Relaxed structures from a DFT study of In on Zn's site next to N on O's site in ZnO (P63mc)

They can include metastable forms and reference structures, such as a clean host or a free molecule. Learned potentials proposed many of the starting structures, and made any amorphous part.

A periodic cell (InNO149Zn149, charge +1, net moment 1 μB), relaxed in DD-r2SCAN (23.1% exact exchange):
300
Lattice="16.1289 0 0 -8.0644 13.968 0 0 0 15.5288" pbc="T T T"
Zn -0.009 1.872 0.01
Zn 3.225 1.87 0.019
Zn 6.46 1.872 0.01
Zn -1.615 4.656 -0.001
Zn 0.005 7.449 -0.001
Zn 6.446 7.449 -0.002
Zn -4.839 10.206 0.037
Zn -1.61 10.242 0.004
Zn 8.062 10.242 0.003
Zn 0.008 13.04 0.004
Zn 6.443 13.04 0.004
Zn -6.494 13.066 0.063
Zn -3.184 13.066 0.063
O 0.003 1.86 1.976
O 3.225 1.858 1.984
O 6.447 1.86 1.976
O 9.675 1.862 1.963
O 12.904 1.862 1.963
O -1.614 4.657 1.966
O 1.613 4.655 1.967
O 4.838 4.655 1.966
O 8.064 4.657 1.966
O 11.29 4.66 1.96
O 3.225 7.45 1.964
O -3.227 7.46 1.963
O 0 7.451 1.967
O 6.451 7.451 1.966
O 9.677 7.461 1.962
O -4.839 10.246 1.987
O -1.62 10.246 1.972
O 1.611 10.245 1.966
O 4.839 10.245 1.966
O 8.071 10.246 1.971
O -6.452 13.037 2.009
O -3.226 13.037 2.009
O -0.005 13.035 1.971
O 3.225 13.038 1.964
O 6.456 13.035 1.971
Zn 1.611 0.94 2.617
Zn 4.84 0.94 2.617
Zn 8.067 0.932 2.587
Zn 11.29 0.933 2.58
Zn 14.512 0.932 2.587
Zn -0.001 3.728 2.586
Zn 3.225 3.729 2.589
Zn 6.452 3.728 2.586
Zn 9.679 3.725 2.579
Zn 12.9 3.725 2.579
Zn -1.614 6.52 2.579
Zn 1.613 6.519 2.583
Zn 4.837 6.519 2.582
Zn 8.065 6.52 2.579
Zn 11.29 6.52 2.577
Zn -3.223 9.311 2.609
Zn 0.001 9.312 2.582
Zn 3.225 9.311 2.581
Zn 6.45 9.312 2.582
Zn 9.674 9.311 2.609
Zn -4.839 12.104 2.626
Zn -1.605 12.102 2.612
Zn 1.615 12.106 2.584
Zn 4.836 12.106 2.583
Zn 8.056 12.102 2.611
O 11.29 0.931 4.549
O 9.677 3.725 4.549
O 12.902 3.725 4.549
O -1.614 6.519 4.55
O 8.064 6.519 4.549
O 11.29 6.518 4.548
O 1.612 0.926 4.583
O 4.838 0.926 4.583
O 8.065 0.931 4.556
O 14.514 0.931 4.556
O 0.001 3.724 4.555
O 3.225 3.724 4.557
O 6.45 3.724 4.555
O 1.613 6.517 4.552
O 4.837 6.517 4.551
O -3.231 9.315 4.579
O -0.001 9.312 4.552
O 3.225 9.311 4.551
O 6.451 9.312 4.552
O 9.682 9.315 4.579
O -4.839 12.1 4.596
O -1.616 12.106 4.579
O 1.612 12.105 4.553
O 4.838 12.105 4.553
O 8.067 12.106 4.579
Zn -0.007 1.866 5.175
Zn 3.225 1.869 5.183
Zn 6.458 1.866 5.175
Zn 9.68 1.864 5.167
Zn 12.899 1.864 5.167
Zn -1.615 4.655 5.164
Zn 1.612 4.657 5.171
Zn 4.838 4.657 5.171
Zn 8.065 4.655 5.164
Zn 11.29 4.654 5.164
Zn -3.226 7.44 5.169
Zn 0.001 7.447 5.165
Zn 3.225 7.449 5.168
Zn 6.449 7.447 5.165
Zn 9.676 7.44 5.169
Zn -4.839 10.24 5.212
Zn -1.606 10.239 5.178
Zn 1.614 10.242 5.167
Zn 4.836 10.242 5.166
Zn 8.056 10.239 5.177
Zn -6.453 13.036 5.204
Zn -3.225 13.036 5.204
Zn 0.007 13.04 5.174
Zn 3.225 13.038 5.167
Zn 6.443 13.04 5.174
O -0.005 1.862 7.146
O 6.455 1.862 7.146
O 9.678 1.863 7.137
O 12.901 1.863 7.137
O -1.614 4.652 7.135
O 1.613 4.655 7.141
O 4.837 4.655 7.141
O 8.064 4.652 7.134
O 11.289 4.653 7.135
O -3.225 7.439 7.142
O 0.001 7.447 7.136
O 3.225 7.448 7.138
O 6.449 7.447 7.136
O 9.675 7.439 7.141
O 1.614 10.243 7.137
O 4.835 10.243 7.137
O 8.055 10.239 7.15
O 0.004 13.038 7.145
O 3.225 13.038 7.137
O 6.446 13.038 7.145
O 3.225 1.866 7.153
O -4.84 10.241 7.203
O -1.606 10.239 7.15
O -6.446 13.03 7.188
O -3.233 13.03 7.188
Zn -3.202 9.291 7.744
Zn 9.651 9.291 7.743
Zn 1.608 0.946 7.755
Zn 4.842 0.946 7.755
Zn 8.071 0.934 7.756
Zn 11.289 0.931 7.754
Zn 14.508 0.934 7.756
Zn -0.001 3.728 7.753
Zn 3.225 3.732 7.762
Zn 6.451 3.728 7.753
Zn 9.677 3.724 7.752
Zn 12.902 3.724 7.752
Zn -1.605 6.51 7.751
Zn 1.614 6.517 7.755
Zn 4.836 6.517 7.755
Zn 8.055 6.509 7.751
Zn 11.29 6.508 7.755
Zn 0.013 9.304 7.756
Zn 3.225 9.309 7.753
Zn 6.437 9.304 7.756
Zn -4.84 12.107 7.798
Zn -1.596 12.1 7.755
Zn 1.619 12.103 7.754
Zn 4.831 12.103 7.753
Zn 8.046 12.1 7.754
O 1.612 0.942 9.733
O 4.838 0.942 9.733
O 8.066 0.932 9.728
O 11.289 0.931 9.725
O 14.513 0.932 9.728
O 0.002 3.727 9.724
O 3.225 3.725 9.734
O 6.448 3.727 9.724
O 9.677 3.726 9.724
O 12.902 3.726 9.724
O -1.602 6.511 9.721
O 1.615 6.515 9.726
O 4.835 6.515 9.726
O 8.052 6.511 9.721
O 11.29 6.518 9.727
O -3.204 9.293 9.735
O 0.009 9.304 9.728
O 3.225 9.307 9.724
O 6.44 9.304 9.727
O 9.652 9.292 9.733
O -1.598 12.098 9.733
O 1.617 12.101 9.725
O 4.833 12.101 9.725
O 8.048 12.098 9.732
O -4.84 12.079 9.84
Zn -4.841 10.167 10.203
Zn -0.013 1.873 10.34
Zn 6.463 1.873 10.34
Zn 9.681 1.865 10.343
Zn 12.898 1.866 10.343
Zn 8.063 4.65 10.341
Zn 11.289 4.65 10.344
Zn -1.613 4.65 10.341
Zn 1.611 4.658 10.345
Zn 4.839 4.658 10.345
Zn -3.215 7.414 10.347
Zn 0.006 7.442 10.345
Zn 3.225 7.448 10.342
Zn 6.444 7.442 10.345
Zn 9.664 7.414 10.346
Zn -1.587 10.238 10.347
Zn 1.62 10.241 10.344
Zn 4.83 10.241 10.344
Zn 8.036 10.238 10.346
Zn 0.02 13.042 10.341
Zn 3.225 13.039 10.341
Zn 6.43 13.042 10.341
Zn -6.5 13.06 10.302
Zn -3.179 13.06 10.302
Zn 3.225 1.873 10.35
O -0.024 1.88 12.312
O 3.225 1.857 12.327
O 6.474 1.88 12.312
O 9.683 1.868 12.313
O 12.897 1.868 12.313
O -1.614 4.647 12.311
O 8.064 4.647 12.311
O 1.613 4.653 12.318
O 4.838 4.653 12.318
O 11.29 4.655 12.313
O -3.202 7.403 12.313
O 0.007 7.446 12.318
O 3.225 7.449 12.315
O 6.444 7.446 12.317
O 9.653 7.403 12.312
O -1.577 10.25 12.319
O 1.621 10.247 12.316
O 4.829 10.247 12.315
O 8.027 10.25 12.318
O 3.225 13.044 12.312
O -6.529 13.101 12.307
O -3.149 13.101 12.307
O 0.024 13.05 12.313
O 6.427 13.05 12.313
N -4.839 10.13 12.353
Zn 8.08 0.942 12.939
Zn 11.29 0.935 12.933
Zn 14.499 0.942 12.938
Zn -0.005 3.739 12.94
Zn 3.225 3.735 12.939
Zn 6.456 3.738 12.94
Zn 9.68 3.727 12.933
Zn 12.899 3.727 12.933
Zn -1.589 6.495 12.943
Zn 1.619 6.515 12.935
Zn 4.831 6.515 12.935
Zn 8.04 6.495 12.942
Zn 11.29 6.514 12.933
Zn -3.155 9.255 12.907
Zn 0.029 9.301 12.941
Zn 3.225 9.307 12.936
Zn 6.421 9.301 12.941
Zn 9.605 9.255 12.904
In -4.839 12.12 12.918
Zn -1.541 12.101 12.948
Zn 1.628 12.105 12.936
Zn 4.822 12.105 12.936
Zn 7.992 12.101 12.948
Zn 1.579 1.012 12.958
Zn 4.871 1.011 12.958
O 1.613 0.932 14.918
O 4.837 0.932 14.918
O 8.06 0.931 14.909
O 11.29 0.932 14.904
O 14.519 0.931 14.909
O 0.001 3.726 14.909
O 3.225 3.721 14.909
O 6.45 3.726 14.909
O 9.676 3.728 14.904
O 12.903 3.728 14.904
O -1.61 6.521 14.911
O 1.614 6.518 14.905
O 4.837 6.518 14.905
O 8.061 6.521 14.911
O 11.29 6.528 14.904
O -3.227 9.321 14.884
O -0.002 9.314 14.91
O 3.225 9.312 14.906
O 6.453 9.315 14.91
O 9.679 9.322 14.881
O -1.621 12.11 14.91
O 1.611 12.106 14.906
O 4.84 12.106 14.906
O 8.072 12.11 14.91
O -4.839 12.128 14.982
Zn 9.679 1.866 15.522
Zn 12.9 1.865 15.522
Zn 1.613 4.659 15.527
Zn 4.837 4.659 15.527
Zn 8.066 4.656 15.527
Zn 11.29 4.66 15.519
Zn -3.223 7.449 15.522
Zn 3.225 7.45 15.525
Zn 9.674 7.45 15.521
Zn 1.616 10.244 15.527
Zn 4.835 10.244 15.527
Zn 3.225 13.039 15.524

A periodic cell (InNO149Zn149), relaxed in DD-r2SCAN (23.1% exact exchange):
300
Lattice="16.1289 0 0 -8.0644 13.968 0 0 0 15.5288" pbc="T T T"
Zn -0.012 1.869 0.006
Zn 6.462 1.869 0.006
Zn 9.681 1.865 -0.001
Zn 12.898 1.865 -0.001
Zn -1.615 4.655 -0.001
Zn 8.065 4.655 -0.001
Zn 11.29 4.651 -0.001
Zn -3.226 7.437 0.006
Zn 9.677 7.437 0.006
Zn -4.839 10.256 0.039
Zn -6.441 13.03 0.039
Zn -3.238 13.03 0.039
Zn 0.011 13.043 0.006
Zn 3.225 13.039 -0.001
Zn 6.44 13.043 0.006
O -0.007 1.87 1.976
O 3.225 1.864 1.97
O 6.457 1.87 1.976
O 9.679 1.864 1.969
O 12.9 1.864 1.969
O -1.615 4.655 1.969
O 1.612 4.658 1.965
O 4.838 4.658 1.965
O 8.065 4.655 1.969
O 11.29 4.654 1.969
O -3.223 7.441 1.976
O 0.001 7.449 1.965
O 3.225 7.45 1.965
O 6.449 7.449 1.965
O 9.673 7.441 1.976
O -4.839 10.215 2.024
O -1.612 10.243 1.97
O 1.614 10.243 1.965
O 4.836 10.242 1.965
O 8.063 10.243 1.97
O 0.009 13.039 1.976
O 3.225 13.038 1.969
O 6.442 13.038 1.976
O -6.477 13.051 2.024
O -3.202 13.051 2.024
Zn 1.609 0.943 2.598
Zn 4.841 0.943 2.598
Zn 8.066 0.933 2.587
Zn 11.29 0.931 2.585
Zn 14.513 0.933 2.587
Zn 0 3.731 2.586
Zn 3.225 3.727 2.578
Zn 6.45 3.731 2.586
Zn 9.677 3.725 2.585
Zn 12.902 3.725 2.585
Zn -1.608 6.516 2.586
Zn 1.613 6.519 2.582
Zn 4.837 6.519 2.582
Zn 8.058 6.516 2.586
Zn 11.29 6.516 2.587
Zn -3.218 9.303 2.598
Zn 0.001 9.311 2.578
Zn 3.225 9.311 2.582
Zn 6.449 9.311 2.578
Zn 9.668 9.303 2.598
Zn -4.839 12.106 2.56
Zn -1.601 12.102 2.598
Zn 1.617 12.102 2.586
Zn 4.833 12.102 2.586
Zn 8.052 12.102 2.598
O 1.61 0.94 4.572
O 4.84 0.94 4.572
O 8.067 0.933 4.558
O 11.29 0.931 4.556
O 14.512 0.933 4.558
O 0 3.729 4.557
O 3.225 3.731 4.551
O 6.45 3.729 4.557
O 9.676 3.725 4.556
O 12.903 3.725 4.556
O -1.609 6.517 4.557
O 1.614 6.519 4.554
O 4.837 6.519 4.554
O 8.06 6.517 4.557
O 11.29 6.514 4.558
O -3.22 9.306 4.572
O 0.005 9.309 4.551
O 3.225 9.311 4.554
O 6.445 9.309 4.551
O 9.671 9.306 4.572
O -4.839 12.106 4.556
O -1.605 12.104 4.572
O 1.616 12.103 4.557
O 4.834 12.103 4.557
O 8.056 12.103 4.572
Zn -0.007 1.868 5.17
Zn 3.225 1.872 5.169
Zn 6.457 1.868 5.17
Zn 9.679 1.864 5.172
Zn 12.9 1.864 5.172
Zn -1.614 4.656 5.172
Zn 1.613 4.659 5.171
Zn 4.837 4.659 5.171
Zn 8.064 4.656 5.172
Zn 11.29 4.653 5.172
Zn -3.225 7.442 5.17
Zn 0.002 7.449 5.171
Zn 3.225 7.45 5.171
Zn 6.448 7.449 5.171
Zn 9.675 7.442 5.17
Zn -4.839 10.245 5.162
Zn -1.605 10.239 5.169
Zn 1.614 10.241 5.171
Zn 4.836 10.241 5.171
Zn 8.056 10.239 5.169
Zn -6.451 13.036 5.162
Zn -3.228 13.036 5.162
Zn 0.007 13.04 5.17
Zn 3.225 13.037 5.172
Zn 6.443 13.04 5.17
O -0.008 1.868 7.141
O 3.225 1.873 7.14
O 6.458 1.868 7.141
O 9.679 1.864 7.143
O 12.9 1.864 7.143
O -1.614 4.656 7.143
O 1.613 4.658 7.143
O 4.837 4.658 7.143
O 8.065 4.656 7.143
O 11.29 4.653 7.143
O -3.225 7.44 7.141
O 0.002 7.449 7.143
O 3.225 7.45 7.143
O 6.449 7.449 7.143
O 9.676 7.44 7.141
O -4.839 10.242 7.147
O -1.605 10.238 7.14
O 1.614 10.242 7.143
O 4.836 10.242 7.143
O 8.055 10.238 7.14
O -6.453 13.038 7.147
O -3.225 13.038 7.147
O 0.008 13.041 7.141
O 3.225 13.038 7.143
O 6.442 13.041 7.141
Zn 1.61 0.942 7.736
Zn 4.84 0.942 7.736
Zn -3.218 9.305 7.736
Zn 9.668 9.305 7.736
Zn -4.839 12.106 7.748
Zn -1.603 12.102 7.736
Zn 8.053 12.102 7.736
Zn 8.068 0.934 7.756
Zn 11.29 0.931 7.759
Zn 14.511 0.934 7.756
Zn 0 3.729 7.758
Zn 3.225 3.731 7.763
Zn 6.451 3.729 7.758
Zn 9.677 3.725 7.759
Zn 12.903 3.725 7.759
Zn -1.61 6.517 7.758
Zn 1.613 6.519 7.761
Zn 4.837 6.519 7.761
Zn 8.06 6.517 7.758
Zn 11.29 6.514 7.756
Zn 0.004 9.309 7.763
Zn 3.225 9.311 7.761
Zn 6.446 9.309 7.763
Zn 1.616 12.103 7.758
Zn 4.834 12.103 7.758
O 8.066 0.932 9.727
O 11.29 0.931 9.729
O 14.513 0.932 9.727
O 1.61 0.95 9.71
O 4.84 0.95 9.71
O 0 3.731 9.728
O 3.225 3.728 9.735
O 6.45 3.731 9.728
O 9.677 3.725 9.729
O 12.903 3.725 9.729
O -1.608 6.516 9.728
O 1.613 6.519 9.733
O 4.837 6.519 9.733
O 8.058 6.516 9.728
O 11.29 6.516 9.727
O -3.211 9.301 9.71
O 0.002 9.311 9.735
O 3.225 9.311 9.733
O 6.448 9.311 9.735
O 9.661 9.301 9.71
O -4.839 12.106 9.745
O -1.596 12.098 9.71
O 1.617 12.102 9.728
O 4.833 12.102 9.728
O 8.046 12.098 9.71
Zn -0.007 1.87 10.339
Zn 3.225 1.865 10.344
Zn 6.457 1.87 10.339
Zn 9.678 1.864 10.346
Zn 12.901 1.864 10.346
Zn -1.615 4.656 10.346
Zn 1.612 4.658 10.35
Zn 4.839 4.658 10.35
Zn 8.065 4.656 10.346
Zn 11.29 4.654 10.346
Zn -3.223 7.441 10.339
Zn 0.001 7.448 10.35
Zn 3.225 7.45 10.349
Zn 6.45 7.448 10.35
Zn 9.673 7.441 10.339
Zn -4.839 10.21 10.269
Zn -1.612 10.242 10.344
Zn 1.614 10.243 10.35
Zn 4.836 10.243 10.35
Zn 8.062 10.242 10.344
Zn 0.009 13.039 10.339
Zn 3.225 13.038 10.346
Zn 6.442 13.039 10.339
Zn -6.481 13.054 10.269
Zn -3.197 13.054 10.269
O -4.839 10.165 12.25
O -6.52 13.076 12.25
O -3.159 13.076 12.25
O 3.225 1.847 12.319
O -0.018 1.875 12.309
O 6.468 1.875 12.309
O 9.681 1.865 12.316
O 12.898 1.865 12.316
O -1.616 4.655 12.316
O 1.614 4.654 12.321
O 4.837 4.654 12.321
O 8.066 4.655 12.316
O 11.29 4.651 12.316
O -3.224 7.429 12.309
O 3.225 7.45 12.32
O 9.675 7.429 12.309
O -0.002 7.452 12.321
O 6.452 7.452 12.321
O 1.61 10.243 12.321
O 4.841 10.243 12.321
O -1.627 10.251 12.319
O 8.077 10.251 12.319
O 0.019 13.046 12.309
O 3.225 13.04 12.316
O 6.432 13.046 12.309
Zn 8.073 0.937 12.939
Zn 11.29 0.932 12.937
Zn 14.506 0.937 12.939
Zn -0.005 3.733 12.94
Zn 3.225 3.72 12.939
Zn 6.455 3.733 12.94
Zn 9.677 3.724 12.937
Zn 12.902 3.724 12.937
Zn -1.609 6.511 12.94
Zn 1.613 6.519 12.938
Zn 4.838 6.519 12.938
Zn 8.059 6.511 12.94
Zn 11.29 6.508 12.939
Zn -0.005 9.314 12.939
Zn 3.225 9.312 12.938
Zn 6.455 9.314 12.939
Zn 1.621 12.106 12.94
Zn 4.829 12.106 12.94
Zn 1.584 0.971 12.951
Zn 4.866 0.971 12.951
Zn -3.206 9.268 12.951
Zn 9.656 9.268 12.951
In -4.839 12.106 12.989
Zn -1.565 12.11 12.951
Zn 8.015 12.11 12.951
O 1.59 0.948 14.909
O 4.86 0.948 14.909
O 8.072 0.936 14.907
O 11.29 0.932 14.907
O 14.508 0.936 14.907
O -0.004 3.73 14.907
O 3.225 3.717 14.908
O 6.454 3.73 14.907
O 9.677 3.725 14.907
O 12.902 3.725 14.907
O -1.611 6.513 14.907
O 1.612 6.518 14.907
O 4.838 6.518 14.907
O 8.061 6.513 14.907
O 11.29 6.51 14.907
O -3.223 9.284 14.909
O -0.008 9.316 14.908
O 3.225 9.313 14.907
O 6.458 9.316 14.908
O 9.673 9.284 14.909
O -1.588 12.117 14.909
O 1.618 12.106 14.907
O 4.832 12.106 14.907
O 8.038 12.117 14.909
N -4.839 12.106 15.015
Zn 3.225 1.842 15.525
Zn 1.614 4.653 15.522
Zn 4.836 4.653 15.522
Zn 3.225 7.45 15.523
Zn -0.002 7.453 15.522
Zn 6.453 7.453 15.522
Zn 1.609 10.243 15.522
Zn 4.842 10.243 15.522
Zn -1.631 10.253 15.525
Zn 8.081 10.253 15.525

A periodic cell (InNO149Zn149, charge +1, net moment 1 μB), relaxed in r2SCAN:
300
Lattice="16.1778 0 0 -8.0889 14.0103 0 0 0 15.6339" pbc="T T T"
Zn -0.008 1.877 0.009
Zn 3.235 1.879 0.015
Zn 6.478 1.877 0.009
Zn -1.62 4.665 0.003
Zn 1.617 4.676 0.002
Zn 4.852 4.676 0.002
Zn 8.09 4.665 0.003
Zn -3.235 7.454 0.01
Zn 0.001 7.474 0.002
Zn 3.235 7.475 0.001
Zn 6.469 7.474 0.002
Zn 9.705 7.454 0.01
Zn -4.854 10.235 0.038
Zn -1.614 10.275 0.013
Zn 1.618 10.273 0
Zn 4.851 10.273 0
Zn 8.083 10.275 0.013
Zn 0.004 13.077 0.005
Zn 3.235 13.075 0.002
Zn 6.465 13.077 0.005
Zn -6.511 13.106 0.054
Zn -3.197 13.106 0.054
O 0.001 1.868 1.982
O 3.235 1.869 1.988
O 6.469 1.868 1.982
O 9.705 1.865 1.974
O 12.943 1.865 1.974
O -1.619 4.669 1.977
O 1.617 4.672 1.977
O 4.853 4.672 1.977
O 8.088 4.669 1.977
O 11.324 4.667 1.971
O -3.236 7.47 1.983
O 0 7.474 1.976
O 3.235 7.474 1.976
O 6.47 7.474 1.976
O 9.706 7.47 1.983
O -4.854 10.275 1.999
O -1.618 10.278 1.985
O 1.617 10.274 1.975
O 4.853 10.274 1.975
O 8.088 10.278 1.985
O -6.476 13.081 2.01
O -3.232 13.081 2.01
O -0.003 13.074 1.978
O 3.235 13.074 1.977
O 6.472 13.074 1.979
Zn 1.616 0.945 2.629
Zn 4.854 0.945 2.629
Zn 8.09 0.934 2.608
Zn 11.324 0.933 2.603
Zn 14.558 0.934 2.608
Zn 0 3.739 2.608
Zn 3.235 3.743 2.609
Zn 6.47 3.739 2.608
Zn 9.707 3.733 2.604
Zn 12.941 3.733 2.604
Zn -1.615 6.535 2.607
Zn 1.618 6.541 2.607
Zn 4.852 6.541 2.607
Zn 8.084 6.535 2.607
Zn 11.324 6.531 2.606
Zn -3.231 9.335 2.616
Zn 0.003 9.339 2.609
Zn 3.235 9.341 2.607
Zn 6.467 9.339 2.609
Zn 9.7 9.335 2.616
Zn -4.854 12.145 2.626
Zn -1.611 12.141 2.628
Zn 1.618 12.141 2.607
Zn 4.852 12.142 2.607
Zn 8.08 12.141 2.628
O 1.617 0.935 4.602
O 4.853 0.935 4.602
O 8.089 0.933 4.584
O 11.324 0.933 4.58
O 14.559 0.933 4.584
O 0 3.737 4.584
O 3.235 3.739 4.585
O 6.469 3.737 4.584
O 9.706 3.735 4.58
O 12.942 3.735 4.58
O -1.615 6.537 4.582
O 1.618 6.54 4.583
O 4.852 6.54 4.583
O 8.085 6.537 4.582
O 11.324 6.533 4.58
O -3.235 9.339 4.591
O 0.002 9.339 4.584
O 3.235 9.341 4.584
O 6.468 9.339 4.584
O 9.705 9.339 4.591
O -4.854 12.146 4.6
O -1.619 12.144 4.6
O 1.616 12.141 4.584
O 4.853 12.141 4.584
O 8.089 12.144 4.6
Zn -0.006 1.872 5.214
Zn 3.235 1.876 5.217
Zn 6.476 1.872 5.214
Zn 9.708 1.868 5.208
Zn 12.94 1.868 5.208
Zn -1.62 4.669 5.208
Zn 1.617 4.673 5.211
Zn 4.853 4.673 5.211
Zn 8.09 4.669 5.208
Zn 11.324 4.666 5.21
Zn -3.236 7.464 5.204
Zn 0 7.472 5.212
Zn 3.235 7.473 5.211
Zn 6.469 7.472 5.212
Zn 9.706 7.465 5.204
Zn -4.854 10.275 5.211
Zn -1.614 10.271 5.211
Zn 1.618 10.274 5.213
Zn 4.852 10.274 5.213
Zn 8.084 10.271 5.211
Zn -6.472 13.077 5.229
Zn -3.236 13.077 5.229
Zn 0.004 13.078 5.215
Zn 3.235 13.076 5.208
Zn 6.466 13.078 5.215
O -0.005 1.871 7.191
O 3.235 1.875 7.195
O 6.475 1.871 7.191
O 9.707 1.867 7.186
O 12.94 1.867 7.186
O -1.62 4.669 7.186
O 1.617 4.673 7.189
O 4.853 4.673 7.189
O 8.089 4.669 7.186
O 11.324 4.667 7.187
O -3.237 7.463 7.181
O -0.001 7.473 7.191
O 3.235 7.474 7.19
O 6.47 7.473 7.191
O 9.707 7.463 7.181
O -4.854 10.278 7.19
O -1.612 10.273 7.187
O 1.617 10.272 7.192
O 4.853 10.272 7.192
O 8.082 10.273 7.187
O -6.472 13.076 7.212
O -3.236 13.076 7.212
O 0.002 13.077 7.193
O 3.235 13.076 7.186
O 6.467 13.077 7.193
Zn 1.615 0.945 7.807
Zn 4.855 0.945 7.807
Zn 8.092 0.936 7.813
Zn 11.324 0.934 7.811
Zn 14.556 0.936 7.813
Zn -0.002 3.741 7.811
Zn 3.235 3.745 7.817
Zn 6.471 3.741 7.811
Zn 9.706 3.735 7.811
Zn 12.941 3.735 7.811
Zn -1.618 6.536 7.81
Zn 1.617 6.54 7.813
Zn 4.852 6.54 7.813
Zn 8.088 6.536 7.81
Zn 11.324 6.534 7.813
Zn -3.233 9.333 7.787
Zn 0.001 9.339 7.819
Zn 3.235 9.34 7.816
Zn 6.469 9.339 7.819
Zn 9.703 9.333 7.787
Zn -4.854 12.137 7.832
Zn -1.61 12.137 7.811
Zn 1.621 12.141 7.813
Zn 4.849 12.141 7.813
Zn 8.079 12.137 7.811
O 8.089 0.933 9.793
O 11.324 0.932 9.79
O 14.558 0.933 9.793
O 1.615 0.952 9.792
O 4.855 0.952 9.792
O 0 3.743 9.791
O 3.235 3.744 9.797
O 6.47 3.743 9.791
O 9.706 3.734 9.79
O 12.942 3.734 9.79
O -1.614 6.536 9.79
O 1.618 6.542 9.794
O 4.852 6.542 9.794
O 8.084 6.536 9.79
O 11.324 6.536 9.795
O -3.223 9.323 9.758
O -0.004 9.341 9.802
O 3.235 9.342 9.797
O 6.474 9.341 9.802
O 9.693 9.323 9.758
O -4.854 12.142 9.826
O -1.607 12.131 9.798
O 1.621 12.138 9.793
O 4.849 12.138 9.793
O 8.077 12.131 9.798
Zn -0.011 1.879 10.412
Zn 3.235 1.879 10.417
Zn 6.481 1.879 10.412
Zn 9.709 1.868 10.417
Zn 12.938 1.868 10.417
Zn -1.621 4.668 10.415
Zn 1.615 4.675 10.419
Zn 4.855 4.675 10.419
Zn 8.091 4.668 10.415
Zn 11.324 4.665 10.416
Zn -3.232 7.463 10.412
Zn -0.001 7.468 10.417
Zn 3.235 7.473 10.418
Zn 6.47 7.468 10.417
Zn 9.701 7.463 10.412
Zn -4.854 10.215 10.42
Zn -1.629 10.26 10.417
Zn 1.617 10.273 10.418
Zn 4.853 10.273 10.418
Zn 8.099 10.26 10.417
Zn -6.496 13.093 10.36
Zn -3.212 13.093 10.36
Zn 0.01 13.078 10.412
Zn 3.235 13.077 10.416
Zn 6.46 13.078 10.412
O -0.022 1.887 12.393
O 3.235 1.876 12.402
O 6.492 1.887 12.393
O 9.71 1.865 12.395
O 12.938 1.865 12.395
O -1.621 4.663 12.394
O 1.616 4.677 12.399
O 4.854 4.677 12.399
O 8.09 4.663 12.393
O 11.324 4.658 12.395
O -3.218 7.428 12.395
O 9.688 7.428 12.395
O -0.001 7.475 12.399
O 3.235 7.478 12.398
O 6.471 7.475 12.399
N -4.854 10.147 12.364
O -1.646 10.265 12.408
O 1.609 10.273 12.4
O 4.861 10.273 12.401
O 8.115 10.265 12.408
O -6.544 13.144 12.379
O -3.164 13.144 12.379
O 0.016 13.079 12.394
O 3.235 13.075 12.395
O 6.454 13.079 12.394
Zn 8.098 0.938 13.027
Zn 11.324 0.933 13.026
Zn 14.55 0.938 13.027
Zn 1.592 1.01 13.041
Zn 4.878 1.01 13.041
Zn 9.707 3.73 13.024
Zn 12.941 3.73 13.024
Zn -0.004 3.75 13.03
Zn 3.235 3.755 13.029
Zn 6.474 3.75 13.03
Zn -1.6 6.517 13.033
Zn 1.62 6.544 13.027
Zn 4.85 6.544 13.027
Zn 8.07 6.517 13.033
Zn 11.324 6.521 13.02
Zn -3.242 9.275 13.044
Zn -0.004 9.337 13.027
Zn 3.235 9.343 13.024
Zn 6.474 9.337 13.027
Zn 9.712 9.275 13.044
In -4.854 12.105 12.996
Zn -1.565 12.135 13.029
Zn 1.629 12.142 13.029
Zn 4.841 12.142 13.029
Zn 8.035 12.135 13.029
O 1.618 0.94 15.01
O 4.852 0.94 15.01
O 8.084 0.931 15.004
O 11.324 0.93 15.003
O 14.564 0.931 15.004
O 0.002 3.738 15.006
O 3.235 3.739 15.005
O 6.468 3.738 15.006
O 9.704 3.733 15.002
O 12.944 3.733 15.002
O -1.614 6.535 15.007
O 1.617 6.542 15.003
O 4.852 6.542 15.003
O 8.084 6.535 15.007
O 11.324 6.535 15.001
O -3.228 9.331 15.025
O -0.004 9.343 15.001
O 3.235 9.342 15
O 6.473 9.343 15.001
O 9.698 9.331 15.025
O -1.625 12.143 15.002
O 1.616 12.141 15.004
O 4.854 12.141 15.004
O 8.095 12.143 15.002
O -4.854 12.162 15.092
Zn 9.707 1.865 15.632
Zn 12.941 1.865 15.632
Zn 11.324 4.662 15.629
